Simulation summary

Hg2Cd3S4Te (R3m) (biaxially strained by +2.25% in the (10-10) plane, cell otherwise fixed) was studied in r2SCAN, where its calculated band gap equals 0.00 eV.
Within HLE17, Ag2CuAl4 (R-3m) is found to have a calculated band gap of 0.00 eV.
yttrium oxide iodide (R-3m) (ε_biax = -2.4% in the (0001) plane) was studied in r2SCAN+rVV10, where its calculated band gap equals 2.25 eV.
Within HSE12s, Mn3Co3Ni2 (Immm) (ε_biax = +2% in the (100) plane) is found to have a calculated band gap of 0.00 eV.
Within r2SCAN, Ti2Zn3Al3 (Pmmm) is found to have a calculated band gap of 0.00 eV.
Sr2MgNbO6 (C2/m) (ε_biax = +3% in the (001) plane) was studied in PBEsol, where its calculated band gap equals 0.00 eV.
YNi2TaO6 (R3) was studied in HSE06, where its calculated band gap equals 4.68 eV.
Within r2SCAN, La3TiO4Cl5 (Pnma) (biaxially strained by -3% in the (100) plane, cell otherwise fixed) is found to have a calculated band gap of 4.05 eV.
Within r2SCAN0, TlPbGeO3F (P-6m2) is found to have a calculated band gap of 4.19 eV.
Within PBEsol, cobalt monoselenide (R-3m) (cell parameters taken from MnSe) is found to have a calculated band gap of 0.00 eV.
Within HISS, In5AlAs4Sb2 (P3m1) is found to have a calculated band gap of 0.31 eV.
Within r2SCAN, FeMnAl2 (P4/mmm) (remark: doubtful: it relaxed to a cell whose proportions differ from the given one's by over 8%) is found to have a calculated band gap of 0.00 eV.
Within HSEsol, PbCoS2 (P4/nmm) (FM ordering) is found to have a calculated band gap of 0.00 eV.
Within r2SCAN0, NaAg2VS3Se (Cm) is found to have a calculated band gap of 2.47 eV.
Na2CdBr4 (Cmmm) (uniaxial ε_[001] = -2.25%, ε_⊥ = 0) was studied in rSCAN, where its calculated band gap equals 3.72 eV.
Within MS1, RbIBr2 (R-3m) (+1.2% uniaxial strain along [0001]) is found to have a calculated band gap of 2.44 eV.
C5H5Br2N (Pca21) (at 6 GPa) was studied in vdW-DF3-opt2, where its calculated band gap equals 1.82 eV.
Within HSE06, TiNb3P4 (Pmm2) is found to have a calculated band gap of 0.00 eV.
SiSn (I-4) (ε_biax = -1.6% in the (001) plane) was studied in M05-2X (remark: doubtful: the step to a band edge, which was taken from another method's bands, may not hold here), where its calculated band gap equals 2.56 eV.
Within PBEsol, Mg2Y3 (P4/mmm) (at 6 GPa) is found to have a calculated band gap of 0.00 eV.
Within HSE06, Al3P2As (C2/m) (C2/m order) is found to have a calculated band gap of 0.00 eV.
Within HISS, MgCd2Y3Au2Ag (Ama2) is found to have a calculated band gap of 0.00 eV.
HfSi5C3Ge3 (P3m1) was studied in PBEsol, where its calculated band gap equals 0.00 eV.
Within GW (G0W0@r2SCAN), LaScAl2O6 (P-3m1) is found to have a calculated band gap of 5.36 eV.